First-principles data

PBE0@PBE predicts that the (100) facet of Al2BN3 in Cmc21 (13.4 Å thick) has a valence band maximum below the vacuum level of 6.16 eV. DFT-HSE06 gives the (110) facet of roquesite (copper indium sulfide) (7.8 Å thick) a valence band maximum below the vacuum level of 5.81 eV. As measured, CuInS2 (I-42d) has an ionisation energy of 5.05 eV. DFT (LDA) gives a 2D sheet of hafnium titanium selenide Hf2TiSe6 in C2/m (layer number N = 1) a valence band maximum below the vacuum level of 5.53 eV. HSE03 predicts that the (11-20) facet of zinc silicon nitride in R3m (9.2 Å thick) has a valence band maximum below the vacuum level of 6.04 eV. HSEsol predicts that a (110) slab of tin dioxide (roughly 7 Å in thickness, outermost Sn sites occupied by Hf) has a valence band maximum below the vacuum level of 7.29 eV. DFT-PBEsol gives the (11-20) facet of magnesium zinc oxide MgZnO2 in P3m1 (4.9 Å thick) a valence band maximum below the vacuum level of 5.29 eV. HSE06@PBE predicts that the (10-10) facet of aluminum nitride (13.5 Å thick) has a valence band maximum below the vacuum level of 6.56 eV. In the lab, AlN (P63mc) shows an ionisation energy of 9.5 eV (air-exposed epitaxial film, unchanged after sputter and anneal, synchrotron ARUPS). optB88-vdW gives the (001) facet of rock-salt thallium bromide (16.9 Å thick) a valence band maximum below the vacuum level of 5.53 eV. DFT-r2SCAN gives a sheet of P a valence band maximum below the vacuum level of 6.40 eV. DFT-PBE predicts that the (010) surface of Mg2ZnSi3N6 in Cm (4.6 Å film) has a valence band maximum below the vacuum level of 5.04 eV. SCAN gives a 2D sheet of cadmium bromide a valence band maximum below the vacuum level of 7.63 eV. DFT-HSE06 gives the (11-20) facet of Pb2SeTe in R-3m (4.5 Å thick) a valence band maximum below the vacuum level of 5.23 eV. DFT-PBEsol gives the (010) surface of AuGaO3 in Cc (18.8 Å film) a valence band maximum below the vacuum level of 6.32 eV. DFT-r2SCAN predicts that the (010) facet of cadmium mercury telluride CdHg2Te3 in Imm2 (20.8 Å thick) has a valence band maximum below the vacuum level of 5.21 eV. DFT-PBEsol gives the (0001) facet of hexagonal diamond silicon (hydrogen-terminated film, 19.1 Å thick) a valence band maximum below the vacuum level of 4.46 eV. optB88-vdW gives the (001) facet of nickel niobium oxide NiNbO4 in P2/c (7.5 Å thick) a valence band maximum below the vacuum level of 6.96 eV. DFT-PBE gives the (010) surface of Cu2InAlO4 in C2/m (4.6 Å film) a valence band maximum below the vacuum level of 4.61 eV. PBE0@PBE predicts that the (110) surface of BN in F-43m (3.8 Å film) has a valence band maximum below the vacuum level of 7.53 eV. WC gives the (110) facet of aluminum antimonide (17.4 Å thick) a valence band maximum below the vacuum level of 4.87 eV. Experimentally, the (110) surface of AlSb (F-43m) has an ionisation energy of 5.22 eV (single crystal, (110) face, 2e+17 carriers per cm³, 300 K, p-type, photoemission threshold). DFT-PBEsol predicts that the (10-10) surface of SiGe5C6 in P31m (14.3 Å film) has a valence band maximum below the vacuum level of 4.52 eV. HSE06@PBE gives the (001) facet of GeSi2 in C2/c (hydrogen-terminated film, 16.2 Å thick) a valence band maximum below the vacuum level of 4.73 eV. DFT (LDA) predicts that a 2D sheet of Ge2SeTe in P21/m (layer number N = 1) has a valence band maximum below the vacuum level of 4.22 eV. DFT-PBE predicts that the (010) facet of hafnium titanate in P21/m (5.5 Å thick) has a valence band maximum below the vacuum level of 7.30 eV. DFT-PBE predicts that a sheet of Mo4Te5Se3 (remark: doubtful) has a valence band maximum below the vacuum level of 5.05 eV.